gas-phase reaction Cu(hfac)(NCMe) → Cu(hfac) + MeCN, NCMe: acetonitrile, hfac: hexafluoroacetylacetonato by r²SCAN-D4//PBE0-D3(BJ) (remark: this method missed its lab check) => bond dissociation energy at 298 K (as an enthalpy) 163.7 kJ/mol
gas-phase reaction Ta(NEt)(OEt)3 → Ta(NEt)(OEt)2 + OEt by PBE0-D3(BJ) (remark: not checked against measurements) => bond dissociation energy at 298 K (as an enthalpy) 452.9 kJ/mol, entropy change of the reaction at 298 K and 1 bar 206 J/(mol K)
the gas-phase reaction FeCp(SiH3)(CO)2 → FeCp(SiH3)(CO) + CO by CCSD(T)//PBE0-D3(BJ) (remark: a ground state's spin is unsure; a large T1 diagnostic) => bond dissociation energy at 298 K (as an enthalpy) 219.9 kJ/mol
gas-phase reaction La(OAc)3 → La(OAc)2 + OAc by r²SCAN-D4//PBE0-D3(BJ) (remark: not checked against measurements; the functionals disagree widely) => bond dissociation energy at 298 K (as an enthalpy) 538.4 kJ/mol